Computed values

Within HSE06 hybrid DFT, Sr$_{2}$Pt$_{3}$O$_{8}$ (No. 166) is found to have a calculated band gap of 2.44 eV.